Within PET-OMAD-S (machine-learned potential), CdAs2 (space group I4122) is found to have an isotropic shear modulus μ (Hill approximation) of 18.70 GPa, an isotropic Young's modulus in the Voigt–Reuss–Hill (VRH) scheme of 48.74 GPa, a single-crystal elastic constant C11 of 46.81 GPa, a single-crystal elastic constant C12 of 33.78 GPa, a single-crystal elastic constant C13 of 35.67 GPa and a single-crystal elastic constant C33 of 80.58 GPa.